Calculated properties

m-phase HfO<sub>2</sub> (P21/c) containing scandium at 6.25% and molybdenum at 3.12% of all cations (cell and ions relaxed to zero stress, single Hf<sub>29</sub>Sc<sub>2</sub>MoO<sub>64</sub> SQS cell) was studied in r2SCAN+rVV10 (remark: not checked against measurements), where its smallest pseudocubic lattice constant equals 5.081 Å, its intermediate pseudocubic lattice constant equals 5.176 Å and its pseudocubic long-axis length equals 5.254 Å. monoclinic HfO<sub>2</sub> of space group P21/c doped with La (12.5% of cation sites) and Si (6.25% of cation sites), compensated by vacancies on 3.12% of O sites (cell and ions relaxed to zero stress, single Hf<sub>26</sub>La<sub>4</sub>Si<sub>2</sub>O<sub>62</sub> SQS cell) was studied in r2SCAN+rVV10 (remark: not checked against measurements; a more distorted form of the stress-free monoclinic phase is lower), where its smallest pseudocubic lattice constant equals 5.176 Å, its intermediate pseudocubic lattice constant equals 5.183 Å and its pseudocubic long-axis length equals 5.350 Å. Y-substituted Pbca HfO<sub>2</sub> (antipolar orthorhombic), Y/(all cations) = 12.5%, compensating O vacancy site fraction = 3.12% (polar-phase (001) in-plane lattice, ε<sub>∥</sub> = 0%, this phase in its lowest-energy epitaxial orientation, single quasirandom Hf<sub>28</sub>Y<sub>4</sub>O<sub>62</sub> supercell) was studied in r2SCAN+rVV10 (remark: not checked against measurements), where its smallest pseudocubic lattice constant equals 5.057 Å, its intermediate pseudocubic lattice constant equals 5.103 Å and its pseudocubic long-axis length equals 5.244 Å. Within DFT (LDA), tetragonal P42/nmc ZrO<sub>2</sub> with Sn substituting 6.25% of the cations (polar-phase (111) in-plane lattice, ε<sub>∥</sub> = -2%, this phase in its lowest-energy epitaxial orientation, single quasirandom Zr<sub>30</sub>Sn<sub>2</sub>O<sub>64</sub> supercell) (remark: not checked against measurements) is found to have a smallest pseudocubic lattice constant of 5.013 Å, an intermediate pseudocubic lattice constant of 5.020 Å and a pseudocubic long-axis length of 5.119 Å. Within r2SCAN+rVV10, La/P-codoped HfO<sub>2</sub> in the antipolar Pbca phase, 6.25 cation% La and 6.25 cation% P (cell and ions relaxed to zero stress, single Hf<sub>28</sub>La<sub>2</sub>P<sub>2</sub>O<sub>64</sub> SQS cell) (remark: not checked against measurements) is found to have a smallest pseudocubic lattice constant of 5.090 Å, an intermediate pseudocubic lattice constant of 5.105 Å and a pseudocubic long-axis length of 5.243 Å. Within DFT-PBEsol, polar orthorhombic (Pca21) Hf<sub>0.5</sub>Zr<sub>0.5</sub>O<sub>2</sub> with Sr on 3.12% of the cation sites and compensating vacancies on 1.56% of the O sites (polar-phase (111) in-plane lattice, ε<sub>∥</sub> = -3%, this phase in its lowest-energy epitaxial orientation, single quasirandom Zr<sub>16</sub>Hf<sub>15</sub>SrO<sub>63</sub> supercell) (remark: not checked against measurements) is found to have a smallest pseudocubic lattice constant of 5.004 Å, an intermediate pseudocubic lattice constant of 5.023 Å and a pseudocubic long-axis length of 5.186 Å. La/P-codoped Hf<sub>0.5</sub>Zr<sub>0.5</sub>O<sub>2</sub> in the antipolar Pbca phase, 3.12 cation% La and 3.12 cation% P (cell and ions relaxed to zero stress, single Hf<sub>15</sub>Zr<sub>15</sub>LaPO<sub>64</sub> SQS cell) was studied in DFT-PBEsol (remark: not checked against measurements), where its smallest pseudocubic lattice constant equals 5.025 Å, its intermediate pseudocubic lattice constant equals 5.098 Å and its pseudocubic long-axis length equals 5.262 Å. Within DFT-PBEsol, monoclinic (P21/c) HfO2 with La on 3.12% of the cation sites and P on 3.12% of the cation sites (stress-free, one quasi-random Hf30LaPO64 cell) (remark: not checked against measurements) is found to have a smallest pseudocubic lattice constant of 5.127 Å, an intermediate pseudocubic lattice constant of 5.172 Å and a pseudocubic long-axis length of 5.345 Å. Al-doped antipolar Pbca ZrO<sub>2</sub> (Al on 6.25% of cation sites, compensating vacancies on 1.56% of O sites) with the dopants filling adjacent cation planes normal to the polar-phase b axis one after another (no external stress, supercell composition Zr<sub>30</sub>Al<sub>2</sub>O<sub>63</sub>) was studied in DFT-r2SCAN (remark: not checked against measurements), where its smallest pseudocubic lattice constant equals 5.035 Å, its intermediate pseudocubic lattice constant equals 5.083 Å and its pseudocubic long-axis length equals 5.242 Å. Within DFT-r2SCAN, antipolar orthorhombic (Pbca) ZrO2 with Y on 6.25% of the cation sites and H on 3.12% of the anion sites (stress-free, one quasi-random Zr30Y2O62H2 cell) (remark: not checked against measurements) is found to have a smallest pseudocubic lattice constant of 5.058 Å, an intermediate pseudocubic lattice constant of 5.118 Å and a pseudocubic long-axis length of 5.278 Å. antipolar orthorhombic (Pbca) Hf0.5Zr0.5O2 with N on 3.12% of the anion sites and compensating vacancies on 1.56% of the O sites (clamped to the polar phase's (001) plane at 0% biaxial strain, in its own lowest orientation, one quasi-random Hf16Zr16O61N2 cell) was studied in DFT (LDA) (remark: not checked against measurements), where its smallest pseudocubic lattice constant equals 4.999 Å, its intermediate pseudocubic lattice constant equals 5.026 Å and its pseudocubic long-axis length equals 5.194 Å. Within DFT (LDA), antipolar orthorhombic (Pbca) HfO2 with Tb on 12.5% of the cation sites and compensating vacancies on 3.12% of the O sites (stress-free, one quasi-random Hf28Tb4O62 cell) (remark: not checked against measurements) is found to have a smallest pseudocubic lattice constant of 5.003 Å, an intermediate pseudocubic lattice constant of 5.067 Å and a pseudocubic long-axis length of 5.200 Å. Within r2SCAN+rVV10, antipolar orthorhombic (Pbca) HfO2 with Sn on 6.25% of the cation sites (clamped to the polar phase's (001) plane at 0% biaxial strain, in its own lowest orientation, one quasi-random Hf30Sn2O64 cell) (remark: not checked against measurements) is found to have a smallest pseudocubic lattice constant of 4.995 Å, an intermediate pseudocubic lattice constant of 5.015 Å and a pseudocubic long-axis length of 5.235 Å. Within DFT-PBEsol, antipolar orthorhombic (Pbca) HfO2 with Tb on 18.8% of the cation sites and compensating vacancies on 4.69% of the O sites (stress-free, one quasi-random Hf26Tb6O61 cell) (remark: not checked against measurements; a more distorted form of the stress-free antipolar phase is lower) is found to have a smallest pseudocubic lattice constant of 5.078 Å, an intermediate pseudocubic lattice constant of 5.124 Å and a pseudocubic long-axis length of 5.247 Å. Within DFT-r2SCAN, tetragonal (P42/nmc) HfO<sub>2</sub> doped with Sr on 3.12% of the cation sites, with compensating vacancies on 1.56% and uncompensated vacancies on 1.56% of the O sites (cell and ions relaxed to zero stress, single Hf<sub>31</sub>SrO<sub>62</sub> SQS cell) (remark: not checked against measurements; the tetragonal cell is distorted, and is tetragonal only on average) is found to have a smallest pseudocubic lattice constant of 5.091 Å, an intermediate pseudocubic lattice constant of 5.093 Å and a pseudocubic long-axis length of 5.164 Å. Y,Ta-codoped polar orthorhombic HfO<sub>2</sub> (Pca2₁) with 6.25% Y and 6.25% Ta on the cation sites (polar-phase (001) in-plane lattice, ε<sub>∥</sub> = -2%, this phase in its lowest-energy epitaxial orientation, single quasirandom Hf<sub>28</sub>Y<sub>2</sub>Ta<sub>2</sub>O<sub>64</sub> supercell) was studied in DFT-PBEsol (remark: not checked against measurements), where its smallest pseudocubic lattice constant equals 4.929 Å, its intermediate pseudocubic lattice constant equals 5.130 Å and its pseudocubic long-axis length equals 5.253 Å. Within DFT-PBEsol, polar orthorhombic (Pca21) Hf<sub>0.5</sub>Zr<sub>0.5</sub>O<sub>2</sub> with Al on 12.5% of the cation sites and compensating vacancies on 3.12% of the O sites (polar-phase (001) in-plane lattice, ε<sub>∥</sub> = -2%, this phase in its lowest-energy epitaxial orientation, single quasirandom Hf<sub>14</sub>Zr<sub>14</sub>Al<sub>4</sub>O<sub>62</sub> supercell) (remark: not checked against measurements) is found to have a smallest pseudocubic lattice constant of 4.895 Å, an intermediate pseudocubic lattice constant of 5.113 Å and a pseudocubic long-axis length of 5.215 Å. antipolar orthorhombic (Pbca) HfO2 with Y on 6.25% of the cation sites and W on 3.12% of the cation sites (stress-free, one quasi-random Hf29Y2WO64 cell) was studied in DFT (LDA) (remark: not checked against measurements), where its smallest pseudocubic lattice constant equals 4.963 Å, its intermediate pseudocubic lattice constant equals 5.015 Å and its pseudocubic long-axis length equals 5.185 Å. polar orthorhombic (Pca21) ZrO2 with Sc on 12.5% of the cation sites and compensating vacancies on 3.12% of the O sites (clamped to the polar phase's (001) plane at -2% biaxial strain, in its own lowest orientation, one quasi-random Zr28Sc4O62 cell) was studied in DFT-r2SCAN (remark: not checked against measurements), where its smallest pseudocubic lattice constant equals 4.972 Å, its intermediate pseudocubic lattice constant equals 5.146 Å and its pseudocubic long-axis length equals 5.285 Å. Y-doped monoclinic ZrO<sub>2</sub> (P21/c) with Y on 12.5% of cation sites and charge-compensating vacancies on 3.12% of O sites (polar-phase (001) in-plane lattice, ε<sub>∥</sub> = -2%, this phase in its lowest-energy epitaxial orientation, single quasirandom Zr<sub>28</sub>Y<sub>4</sub>O<sub>62</sub> supercell) was studied in DFT-r2SCAN (remark: not checked against measurements), where its smallest pseudocubic lattice constant equals 5.010 Å, its intermediate pseudocubic lattice constant equals 5.192 Å and its pseudocubic long-axis length equals 5.431 Å. Within DFT (LDA), polar orthorhombic (Pca21) HfO<sub>2</sub> with La on 6.25% of the cation sites and compensating vacancies on 1.56% of the O sites (polar-phase (111) in-plane lattice, ε<sub>∥</sub> = 0%, this phase in its lowest-energy epitaxial orientation, single quasirandom Hf<sub>30</sub>La<sub>2</sub>O<sub>63</sub> supercell) (remark: not checked against measurements) is found to have a smallest pseudocubic lattice constant of 5.004 Å, an intermediate pseudocubic lattice constant of 5.048 Å and a pseudocubic long-axis length of 5.207 Å. Within r2SCAN+rVV10, tetragonal (P42/nmc) ZrO2 with Gd on 12.5% of the cation sites and compensating vacancies on 3.12% of the O sites (clamped to the polar phase's (001) plane at +2% biaxial strain, in its own lowest orientation, one quasi-random Zr28Gd4O62 cell) (remark: not checked against measurements; the tetragonal cell is distorted, and is tetragonal only on average) is found to have a smallest pseudocubic lattice constant of 5.121 Å, an intermediate pseudocubic lattice constant of 5.212 Å and a pseudocubic long-axis length of 5.399 Å. Within DFT-PBEsol, monoclinic (P21/c) Hf0.75Zr0.25O2 with Gd on 12.5% of the cation sites and compensating vacancies on 3.12% of the O sites (stress-free, one quasi-random Hf21Zr7Gd4O62 cell) (remark: not checked against measurements) is found to have a smallest pseudocubic lattice constant of 5.159 Å, an intermediate pseudocubic lattice constant of 5.211 Å and a pseudocubic long-axis length of 5.313 Å. Within r2SCAN+rVV10, tetragonal P42/nmc ZrO<sub>2</sub> with Al substituting 12.5% of the cation sites and charge-compensating vacancies on 3.12% of the O sites (polar-phase (111) in-plane lattice, ε<sub>∥</sub> = 0%, this phase in its lowest-energy epitaxial orientation, single quasirandom Zr<sub>28</sub>Al<sub>4</sub>O<sub>62</sub> supercell) (remark: not checked against measurements; the tetragonal cell is distorted, and is tetragonal only on average) is found to have a smallest pseudocubic lattice constant of 5.047 Å, an intermediate pseudocubic lattice constant of 5.084 Å and a pseudocubic long-axis length of 5.184 Å.